Computed values

a ZnSnSb2 (110) [I-42d]/AgI (110) [F-43m] junction was studied in r²SCAN+rVV10 with dielectric-dependent hybrid r²SCAN band edges (remark: not checked against measurements), where its valence-band edge of ZnSnSb2 above that of AgI equals 1.54 eV and its conduction-band edge of ZnSnSb2 above that of AgI equals -1.11 eV.

Within r²SCAN with HSE06 band edges, CoSn2/6H-SiC (0001) (remark: this method failed its lab check) is found to have an n-type SBH of 1.31 eV and a p-type SBH of 1.60 eV.

Within r²SCAN+rVV10, a film of V (110) on BaO-terminated BaTiO3 (001) (remark: the interface didn't stay intact) is found to have an interfacial spacing d of 2.31 Å.

H as an interstitial at the interface of ZrB2(0001) on GaN(0001) (2.85×10¹⁴ per cm²) was studied in HSE06 hybrid DFT (remark: a lone dopant may differ; an idealized interface; the same calculation in r2SCAN failed its lab check on Si and Ge), where its change in n-type Schottky barrier height (doped − undoped) equals -0.33 eV.

Within r²SCAN+rVV10 with HSE06 band edges, a SrCN2 (01-12) [R-3m]/GaN (11-20) [P63mc] junction is found to have a valence-band edge of SrCN2 above that of GaN of -0.31 eV and a conduction-band edge of SrCN2 above that of GaN of 0.90 eV.

Within r²SCAN+rVV10 with dielectric-dependent hybrid r²SCAN band edges, an AlSb (110) [F-43m]/CuI (110) [F-43m] junction (remark: not checked against measurements) is found to have a valence-band edge of AlSb above that of CuI of 0.86 eV and a conduction-band edge of AlSb above that of CuI of -0.40 eV.

I4/mcm W2B(101) on I-42m Cu2HgSiTe4(110) was studied in r²SCAN+rVV10 (remark: this method failed a lab check: work of separation), where its work of interfacial separation equals 2.65 J/m².

Within r2SCAN meta-GGA, Se-doped type-A NiSi2/Si(111) interface (Se on Si site) (areal density 0.49 × 10¹⁴ cm⁻²) (remark: an idealized interface; this method failed its lab check) is found to have a ΔE_seg (bulk Si → interface) of -1.11 eV, a segregation energy from bulk NiSi2 of -1.21 eV and a change in n-type Schottky barrier height (doped − undoped) of -0.07 eV.

a crystalline MoZrN2 electrode on a-Al2O3, interfacial oxygen 4.5 nm⁻² was studied in r2SCAN meta-GGA (remark: a learned potential made the glass; this method failed its lab check), where its effective work function (EWF) equals 4.836 eV.

Within r²SCAN with HSE06 band edges, VSn2/3C-SiC (110) (remark: this method failed its lab check) is found to have an n-type SBH of 0.51 eV and a p-type SBH of 1.72 eV.

ErSb (100) [Fm-3m] on a NdPdBi (100) [F-43m] substrate was studied in r²SCAN+rVV10 with HSE06 band edges (remark: this method failed a lab check: a barrier's change between two metals on one substrate; 4f levels left out), where its n-type SBH equals 0.40 eV and its p-type SBH equals -0.18 eV.

Within r²SCAN+rVV10 with HSE06 band edges, a film of Ni (001) on rutile-structured TiO2 (101) is found to have an n-type SBH of 0.62 eV. Experiment gives Ni on TiO2 (rutile) a Schottky barrier for electrons of 1.1 eV (film, 298 K, effective barrier, thermally grown oxide on Ti, current-voltage).

Within r²SCAN+rVV10, Hf(0001) on GaPO4(01−12) (berlinite structure) is found to have an interfacial spacing d of 1.18 Å.

Pnma PtSi(100) on F-43m GaSb(110) was studied in r²SCAN+rVV10, where its minimum atom–atom distance between film and substrate equals 2.51 Å and its interface dipole Δ equals 0.65 eV.

Cu3Al (100) [Pmmn] on a SiC (110) [F-43m] substrate was studied in r²SCAN+rVV10 with HSE06 band edges (remark: this method failed a lab check: a barrier's change between two metals on one substrate), where its n-type SBH equals 0.50 eV and its p-type SBH equals 1.72 eV.

MnAl (001) [P4/mmm] on a NdScO3 (100) [Pnma] substrate was studied in r²SCAN+rVV10 with HSE06 band edges (remark: this method failed a lab check: a barrier's change between two metals on one substrate; 4f levels left out), where its n-type SBH equals 1.26 eV and its p-type SBH equals 4.86 eV.

the GaSb–In0.75Al0.25As0.75Sb0.25 heterointerface grown on GaSb(001) was studied in HSE06 with spin–orbit coupling, where its conduction-band edge of In0.75Al0.25As0.75Sb0.25 above that of GaSb equals -0.525 eV, its valence-band edge of GaSb above that of In0.75Al0.25As0.75Sb0.25 equals 0.467 eV, its computed energy gap of GaSb equals 0.589 eV and its computed energy gap of In0.75Al0.25As0.75Sb0.25 equals 0.531 eV.

Within r²SCAN+rVV10 with dielectric-dependent hybrid r²SCAN band edges, I-42d AgInSe2(110) on P-4m2 AlInAs2(112) [zincblende (110)], fit 2 (remark: not checked against measurements) is found to have a valence-band edge of AgInSe2 above that of AlInAs2 of -0.41 eV and a conduction-band edge of AgInSe2 above that of AlInAs2 of -0.96 eV.

Within r²SCAN+rVV10 with HSE06 band edges, the ML BiOI/W (100) interface (remark: the sheet didn't stay whole; this method failed a lab check: a barrier's change between two contacts, against spectra) is found to have a p-type SBH of 2.732 eV.

a ZrSSe/WSSe heterobilayer was studied in r²SCAN+rVV10, where its interlayer binding energy equals 15.83 meV Å⁻², its vdW gap width equals 3.513 Å and its interface dipole Δ equals 0.112 eV.

Within r²SCAN+rVV10, a film of MoS2 (0001) [R3m] on RbO (013) [Immm] is found to have a work of interfacial separation of 0.34 J/m², a minimum atom–atom distance between film and substrate of 3.26 Å and an interface dipole Δ of 3.66 eV.

Within r²SCAN+rVV10, a film of InGaP2 (100) [P-4m2] [zincblende (110)] on Ga2AsP (112) [P-4m2] [zincblende (110)], lattice match 4 is found to have a work of separation (WoS) of 1.93 J/m², a d_min across the interface of 2.34 Å and an interface dipole Δ of 0.14 eV.

P6/mmm ThIr5(10-10) on P-1 HfZrO4(101) [baddeleyite (-101)] was studied in r²SCAN+rVV10 with HSE06 band edges (remark: this method failed a lab check: a barrier's change between two metals on one substrate), where its n-type SBH equals 1.29 eV and its p-type SBH equals 4.07 eV.

substitutional Mo on the Pt site at the PtSi(001)/Si(001) interface (areal density 0.84 × 10¹⁴ cm⁻²) was studied in r2SCAN meta-GGA (remark: an idealized interface; this method failed its lab check), where its ΔE (interstitial in Si bulk minus main interface site) equals 2.68 eV, its E(Pt site, PtSi atomic layer 3) − E(main interface site) equals 0.21 eV, its energy with respect to the main interfacial site when substituting for platinum in the fourth atomic layer of PtSi equals 0.00 eV and its ΔE (substituting for Pt in bulk PtSi, relative to the main interface site) equals -0.26 eV.